Simulation summary

| formula | symmetry | system | theory | remark | result |
|---|---|---|---|---|---|
| F interstitial at the Σ11 (113)/[1-10] symmetric tilt GB in CoSi2 (fluorite structure) | - | most stable site, one solute atom per 0.94 nm² | r2SCAN | - | distance from the F solute to the nearest Si atom 1.74 Å; F solute Voronoi volume 12.9 Å^3 |
| polar Pca2₁ phase of Hf0.5Zr0.5O2 with 3.12 cat.% Mg and compensating vacancies on 1.56% of O sites | - | clamped to the polar phase's (111) plane at -1% biaxial strain, in its own lowest orientation, one quasi-random Zr16Hf15MgO63 cell | r2SCAN | not checked against measurements | theoretical band gap (counting any defect levels) 4.18 eV |
| Ge-I | - | substitutional Li atom, charge -3, Li relaxed off the site, like an interstitial beside a vacancy, no free-carrier scattering, 1e20 defects/cm³ | PBEsol (partly with r2SCAN force constants) + T-matrix and Boltzmann transport | the same calculation in r2SCAN missed its lab check on dopants that give free carriers; rough, as its electronic state depends on the k-points; the host's gap nearly or wholly closes in this functional; rough, as a distortion around the defect is nearly unstable; the force constants are rough; sensitive to a small gap between the defect's levels | lattice thermal conductivity suppression (1 − κ_L/κ_L,0) at 300 K 64 %; added lattice thermal resistivity Δ(1/κ_L) at 300 K 36 m K/kW |
| aqueous cleavage of the Al-N bond of Al(OH)2(H2O)-NHAl(OH)2(H2O) (a cluster model of AlN) by H2O2 (keeping its O-O bond) | - | 3 further explicit waters, etchant at 1 mol/L, a path on which the metal first binds the new group | ωB97M-V/SMD//B3LYP-D4 | this method missed its lab check; includes the metal's uptake of water; the metal may hold too few waters; forms with a further bridge, which can be much lower, were left out | electronic energy change from the isolated reactants to the product complex -99.6 kJ/mol |
| amorphous Hf2Si2O5N2 network | - | reaction Hf-N + NH3 → Hf-NH2 + H-N of one molecule with one Hf-N bond, at one 2.01 Å bond picked for a low transition state and for a low product, with the attacked Hf bonded to 4 O and 2 N, and the leaving N to 2 Si and 1 Hf at angles of 121° and 138° to the bond | r2SCAN on r2SCAN+rVV10 geometries | barely checked against measurements; a learned potential made the glass; other bonds change too; probably about 0.2 eV too low, to judge by coupled cluster on molecules; the search is unsure in glasses with a metal; the attacked bond doesn't fully break; a higher saddle may lie on the way | TS energy (relative to the isolated molecule and bare glass) 0.02 eV |
| slab model of the monoclinic Hf0.5Zr0.5O2 (001) surface (P21/c, free-standing, 6 cation layers) | - | Hf and Zr in alternate planes, with 2 H2O taken up on each face per 27 Å² cell | HSE06 on r2SCAN+rVV10 geometries | not checked against measurements; sensitive to the arrangement of H; the k-mesh can miss a band edge | depth of the bulk conduction band minimum below the higher of the two surface vacuum levels 1.74 eV; electron affinity (EA) based on the bulk conduction band edge, on the side where the vacuum level is lower 1.50 eV |
| 1.5% biaxially compressed SiO2/Si(001) | - | Si atom (bonded to 4 O at 1.61 to 1.62 Å; 5.9 Å into the amorphous SiO2 from the interface) in a stack | HSE06 ΔSCF | atoms' shifts narrowly missed their lab check; one small model of the interface; the frozen core made Si's shifts 12% too large in test molecules; includes this model's interface dipole | Si 2p chemical shift from the average binding energy in the bulk-like region of the elemental Si 4.15 eV |
| dimerized Si(100)-(2×1) with one terminal Si-F bond per dimer atom | - | etch step (*Si)2(*SiF)SnF + HF(g) → (*Si)2SnF2 + *SiHF (HF breaking the Sn-Si dimer bond; Sn in place of the reacting Si atom), 1.18 nm² cell | HSE06-D3(BJ)//r2SCAN+rVV10 with a ωB97M-V cluster correction | not checked against measurements | energy of adsorption before reaction (negative = favourable) -0.30 eV; reaction energy ΔE_r (product relative to isolated reactants) -0.57 eV |
| Al | Fm-3m | free-standing 1.2 nm thick (100) film, 6 atomic layers, 300 K, current along [001] | r2SCAN | not checked against measurements | width-normalized ballistic conductance 21.9 G₀/nm; specific ballistic conductance G_b/A 1.42 ×10¹⁵ S/m²; ratio of ballistic conductance per cross-sectional area to that of the bulk 0.963; conductivity relative to bulk at the same constant relaxation time 0.920 |
| baddeleyite-type HfO2 | - | Ni in an interstitial position, charge +3, spin 1/2, about C1 symmetry, nucleus: Ni with 4 O at 1.83 Å and 2 Hf at 2.56 to 2.61 Å, part of the defect and with the most spin | HSE06 | not checked against measurements | nuclear quadrupole coupling constant e²qQ/h of ⁶¹Ni 44.9 MHz; asymmetry parameter η 0.18 |
| isolated slab with 8 metal-atom layers built from bulk ferroelectric Pca21 ZrO2 in the (101) orientation | - | polar axis c, with 3 × (O replaced by NH) on each face per 37 Å² cell, faces named by its polarization as cut | r2SCAN+rVV10 | not checked against measurements; the film left that phase as it relaxed, and what it became depends on the search | mean distance from NH to its 3 neighboring cations at the surface with negative polarization charge 2.26 Å; mean q_Bader of NH bound to 3 cations (P− surface) -1.21 e; mean distance from NH2 to its 2 neighboring cations at the surface with negative polarization charge 2.43 Å; mean q_Bader of NH2 bound to 2 cations (P− surface) -0.69 e; mean d(M–O_3c) at the P⁻ surface 2.13 Å; average Bader charge of O bonded to 3 cations at the negative polar face -1.33 e |
| amorphous 1:4:1 indium-gallium-zinc oxide | - | O atom (neighbours Ga at 1.85 Å (which has 4 O), Ga at 1.91 Å (5 O), Ga at 2.05 Å (5 O); 2.34 Å from the defect) at an O vacancy (charge +2; the missing O was bonded to 1 In and 2 Ga; nearest metals Ga at 2.1 Å, Ga at 2.3 Å, Ga at 2.5 Å, In at 2.9 Å and Ga at 2.9 Å) | r2SCAN ΔSCF | not checked against measurements; a learned potential made the glass; without the cell's charged background, about 0.2 eV higher per unit of positive charge | O 1s chemical shift in binding energy, referenced to the average of all O sites in the defect-free film 0.54 eV |
| c-In2O3 | - | substitutional Cu impurity at the In site, charge -1, spin 1/2, on the In site with 6 O at a mean 2.19 Å, about C2 symmetry, nucleus: Cu with 4 O at 1.99 to 2.17 Å, part of the defect and with the most spin | PBEsol on HSE06 geometries | transition-metal guests' couplings missed their lab check; much of the isotropic part may be the PAW potential's error; the orbital term is left out, and may be large | isotropic ⁶³Cu HFCC -287 MHz |
| first transition state for cleavage of the In–As bond in the InAs cluster model InCl2(H2O)-AsH2 by OH⁻ in aqueous solution | - | 3 further explicit waters, etchant at 1 mol/L, hydrolysis; at this point: 3 H transfers | B3LYP-D4/C-PCM | - | In–As distance to the leaving group 2.619 Å; imaginary-mode frequency ν_i (magnitude) 1050 cm^-1 |
| the reaction cod* → cyclo[CCH2CH2CHCHCH2CH2CH]* + H* on Si-terminated IrSi(011) (axes b < a < c) | - | cod: 1,5-cyclooctadiene | r2SCAN+rVV10//rev-vdW-DF2 | the same calculation in rev-vdW-DF2 missed its lab check | activation energy from the adsorbed reactant 1.02 eV; transition-state energy referenced to the vapor-phase reactant -1.34 eV |
| Si0.5Ge0.5(100)-p(2×2) (bare surface, buckled dimers) | - | Si2H6 adsorbed, 1.22 nm² cell | r2SCAN+rVV10 | one random arrangement of the alloy | d(H_ads–Si_surf), shortest 1.78 Å; maximum adsorption-induced Si–H bond stretching in the molecule 5 % |